Computed values

Al$_{11}$LaPd (space group #2), neutral vacant aluminum site (Va$_\text{Al}$) (next to 10 Al), 26-atom cell, from the pure elements / r2SCAN meta-GGA / ΔE$_f$ 0.3 eV
NbSi$_8$W$_3$ (space group #123), neutral vacant tungsten site (Va$_\text{W}$) (site 2 of 2), 48-atom cell, from the pure elements / DFT-LDA (remark: doubtful: it includes the strain energy of another functional's geometry) / ΔE$_f$ 3.8 eV
GaRu$_4$Y$_5$ (space group #123), neutral vacant yttrium site (Va$_\text{Y}$) (14-fold site), 40-atom cell, from the pure elements / DFT (PBEsol) (remark: doubtful: a label or description may not fit the structure that was computed) / ΔE$_f$ 3.3 eV
Ge$_7$Si (space group #6), neutral silicon-on-germanium antisite (Si$_\text{Ge}$) (site 6 of 7), 32-atom cell, Si-rich / HSE06 hybrid DFT (remark: doubtful: it includes the strain energy of another functional's geometry) / ΔE$_f$ 0.0 eV
CaPtAl (space group Pbcm), neutral Pt-on-Al antisite, 24-atom cell, from the pure elements / DFT (PBEsol) / ΔE$_f$ 0.4 eV
Mo$_3$NbS$_3$Se$_5$ (space group #8), neutral vacant selenium site (Va$_\text{Se}$) (site 5 of 5), 24-atom cell, from the pure elements / r2SCAN meta-GGA (remark: doubtful: it includes the strain energy of another functional's geometry) / ΔE$_f$ 2.9 eV
TiPd8 (space group I4/mmm), neutral Pd vacancy (next to 10 Pd and 2 Ti), 27-atom cell, Pd-rich / MACE-MPA-0 (machine-learned potential) / ΔE$_f$ 1.4 eV
In$_4$SSe$_3$ (space group #6), neutral indium self-interstitial (In$_\text{i}$), 32-atom cell, from the pure elements / PET-OMat-S+D3(BJ) (machine-learned potential) / ΔE$_f$ 1.3 eV
HfMgO$_3$ (space group #148), neutral vacant magnesium site (Va$_\text{Mg}$), 70-atom cell, from the pure elements / r2SCAN meta-GGA / ΔE$_f$ 10.0 eV
La$_2$Se$_3$ (space group #11), neutral vacant selenium site (Va$_\text{Se}$) (6-fold site), 30-atom cell, Se-rich / DFT (PBEsol) (remark: doubtful: a label or description may not fit the structure that was computed) / ΔE$_f$ 2.6 eV
IrN$_2$Sr$_2$ (space group #139), neutral vacant iridium site (Va$_\text{Ir}$), 25-atom cell, from the pure elements / vdW-DF2 (remark: doubtful: it includes the strain energy of another functional's geometry) / ΔE$_f$ 1.9 eV
Hf4O (space group Pm-3m), neutral O interstitial, 40-atom cell, Hf-rich / r2SCAN meta-GGA / ΔE$_f$ 0.4 eV
Ag$_4$Se$_8$Sn$_3$ (space group #166), neutral silver-on-tin antisite (Ag$_\text{Sn}$), 30-atom cell, from the pure elements / DFT (PBEsol) / ΔE$_f$ 1.0 eV
Ba3Sc2ZrO9 (space group P-3m1), neutral O vacancy (next to 2 Sc), 30-atom cell, from the pure elements / r2SCAN meta-GGA / ΔE$_f$ -0.3 eV
InNi$_6$Ta (space group #123), neutral vacant nickel site (Va$_\text{Ni}$) (next to 8 Ni and 4 Ta), 32-atom cell, from the pure elements / r2SCAN meta-GGA / ΔE$_f$ 2.1 eV
Ru$_3$V$_2$ (space group #139), neutral vacant vanadium site (Va$_\text{V}$), 25-atom cell, V-rich / DFT (PBEsol) / ΔE$_f$ 2.0 eV
O$_3$SnTl$_2$ (space group #62), neutral vacant thallium site (Va$_\text{Tl}$) (4-fold site), 48-atom cell, from the pure elements / HSE06 hybrid DFT (remark: doubtful: it includes the strain energy of another functional's geometry) / ΔE$_f$ 1.5 eV
Ge$_3$Nb$_4$Si$_5$Ti$_4$ (space group #6), neutral vacant niobium site (Va$_\text{Nb}$) (next to 2 Ge, 2 Nb, 6 Si and 2 Ti), 32-atom cell, from the pure elements / PET-OMat-S (machine-learned potential) / ΔE$_f$ 1.7 eV
MoS$_3$SeW (space group #8), neutral molybdenum self-interstitial (Mo$_\text{i}$), 36-atom cell, from the pure elements / HSE06+D3(BJ) (remark: doubtful: it includes the strain energy of another functional's geometry) / ΔE$_f$ 3.6 eV
Ca2Au4AgGa3 (space group P-4m2), neutral Ga interstitial, 30-atom cell, from the pure elements / DFT-LDA (remark: doubtful: it includes the strain energy of another functional's geometry) / ΔE$_f$ 0.2 eV
AlNi$_4$Si$_3$Y$_2$ (space group #115), neutral vacant silicon site (Va$_\text{Si}$) (4-fold site), 30-atom cell, from the pure elements / MACE-MPA-0 (machine-learned potential) / ΔE$_f$ 3.0 eV
Al$_5$As$_3$GaP$_3$ (space group #6), neutral gallium-on-aluminum antisite (Ga$_\text{Al}$) (site 2 of 5), 24-atom cell, from the pure elements / DFT-LDA (remark: doubtful: it includes the strain energy of another functional's geometry) / ΔE$_f$ 0.4 eV
MgIr2In (space group Fm-3m), neutral Mg-on-In antisite, 32-atom cell, from the pure elements / BEEF-vdW (remark: doubtful) / ΔE$_f$ -0.3 eV
CaGe$_2$Ru$_2$Sr (space group #99), neutral calcium-on-strontium antisite (Ca$_\text{Sr}$), 24-atom cell, from the pure elements / DFT (PBEsol) / ΔE$_f$ -0.2 eV
Al$_2$InPSb$_2$ (space group #156), neutral aluminum-on-antimony antisite (Al$_\text{Sb}$) (next to 1 Al and 3 In), 54-atom cell, from the pure elements / r2SCAN meta-GGA / ΔE$_f$ 1.4 eV
Mg6GaAl (space group P4/mmm), neutral Ga-on-Al antisite, 64-atom cell, from the pure elements / r2SCAN meta-GGA / ΔE$_f$ -0.4 eV
Al$_2$As$_3$Ga$_2$Sb (space group #8), neutral vacant antimony site (Va$_\text{Sb}$) (site 1 of 2), 48-atom cell, from the pure elements / DFT (PBEsol) (remark: doubtful) / ΔE$_f$ 2.1 eV
Al$_3$FeSi$_2$Zr$_3$ (space group #157), neutral iron-on-silicon antisite (Fe$_\text{Si}$), 27-atom cell, from the pure elements / PET-OMat-S (machine-learned potential) / ΔE$_f$ 1.2 eV
BaO$_8$ScV$_2$ (space group #164), neutral barium self-interstitial (Ba$_\text{i}$), 36-atom cell, from the pure elements / DFT (PBEsol) (remark: doubtful) / ΔE$_f$ -9.2 eV
HgSe$_3$TeZn$_3$ (space group #156), neutral oxygen interstitial (O$_\text{i}$), 32-atom cell, from the pure elements / r2SCAN meta-GGA / ΔE$_f$ 0.4 eV
Ca2ZnO3 (space group Immm), neutral O vacancy (site 1 of 2), 30-atom cell, from the pure elements / PBEsol+D3(BJ) (remark: doubtful: it includes the strain energy of another functional's geometry) / ΔE$_f$ 6.0 eV
Cd4Zn2S5Te (space group Cm), neutral Cd vacancy (site 1 of 4), 24-atom cell, from the pure elements / SevenNet-l3i5 (machine-learned potential) / ΔE$_f$ 2.7 eV